monoclinic hafnium oxide, Sc_Hf–W_Hf complex, charge 0, spin 1/2, about C1 symmetry / DD-PBE0 on HSE06 geometries / combined contribution of all hafnium atoms to the net spin magnetisation: 0.03 electrons / combined contribution of all oxygen atoms to the net spin magnetisation: 0.21 electrons / combined contribution of all scandium atoms to the net spin magnetisation: 0.00 electrons / combined contribution of all tungsten atoms to the net spin magnetisation: 0.76 electrons